Task: estimate the r2SCAN result for TaNb2Sn (space group Ama2).
Answer: 300 K resistivity of 8-nm-wide square nanowires calculated with the r²SCAN functional 158.6 uOhm cm

Q: What does r2SCAN give for Na2BaO (space group P4/nmm)?
A: The 300 K resistivity of 8-nm-wide square nanowires calculated with the r²SCAN functional is 24.6 uOhm cm.

Q: What does r2SCAN give for CoNi2Be3 (space group P-3m1)?
A: The 300 K resistivity of 8-nm-wide square nanowires calculated with the r²SCAN functional is 16.6 uOhm cm.

Q: What does r2SCAN give for Sc4Hf2TaWOs8 (space group P4/mmm)?
A: The 300 K resistivity of 8-nm-wide square nanowires calculated with the r²SCAN functional is 34.5 uOhm cm.

Task: estimate the r2SCAN result for DyCuAl3 (space group I4mm).
Answer: 300 K resistivity of 8-nm-wide square nanowires calculated with the r²SCAN functional 34.6 uOhm cm

Q: What does r2SCAN give for NbB2 (space group I4_1/amd)?
A: The 300 K resistivity of 8-nm-wide square nanowires calculated with the r²SCAN functional is 16.4 uOhm cm.

Q: What does r2SCAN give for ScZr4B6C2 (space group R-3m)?
A: The 300 K resistivity of 8-nm-wide square nanowires calculated with the r²SCAN functional is 35.0 uOhm cm.

Task: estimate the r2SCAN result for CuBe3Al2 (space group P6_3/mmc).
Answer: 300 K resistivity of 8-nm-wide square nanowires calculated with the r²SCAN functional 24.5 uOhm cm